PET-MAD-S 1.6 (machine-learned potential) predicts that In4SeS4 in C2/m, no. 12 has a ΔH_f of -0.67 eV/atom.

MEAM (force field) predicts that MnCo3 in P6_3/mmc, no. 194 (under biaxial strain of +2% in the (0001) plane, other dimensions fixed) has a strain-induced change in total energy of 11.41 meV per atom and a mean in-plane stress (negative in compression) of 7.776 GPa.

DFT-PBEsol gives YNi2P2 in Fddd a V/N of 14.6 Å³/atom.

rSCAN gives Ni2Ge in P63/mmc a computed energy band gap of 0.00 eV.